Simulation summary

Formula, Space group, System, Method, Remark, Result
intermetallic Fe3Co2Pt, No. 164, sheared by +3.38% between the [11-20] and [0001] axes, GGA-PBE, -, net magnetization 2.08 μ_B/atom
CoPt3Si4 (cobalt platinum silicide), No. 6, -, GGA-PBEsol, -, shortest Co–neighbor distance in the first coordination shell 2.303 Å; longest Co–neighbour distance in the first coordination sphere 2.857 Å
VSiC2, No. 156, -, GGA-PBE, -, G_VRH 102.6 GPa; VRH Young's modulus 264.0 GPa; c11 372.9 GPa; c12 128.3 GPa; c13 119.5 GPa; c33 369.2 GPa
HfW2N3 (hafnium tungsten nitride), No. 164, pressure: 16 GPa, GGA-PBE, -, atomic volume 10.3 Å³/atom
TiTaGe2, Pmm2, -, GGA-PBE, -, density of states N(E) averaged over approximately EF ± 0.2 eV 0.447 states/eV per atom; average band velocity magnitude at EF 5.775 10⁵ m/s
CoNi4Si10 (cobalt nickel silicide), No. 139, -, PET-OMat-S (machine-learned potential), -, formation energy from the elements -0.39 eV atom⁻¹
3R-MoSSe, -, -1% uniaxial strain parallel to [11-20], GFN1-xTB (tight binding), doubtful, effective mass of electrons 0.90 mₑ
Mn3Ni3AsP2, No. 189, -, PET-OMat-S (machine-learned potential), not the ground state, bulk modulus K 128 GPa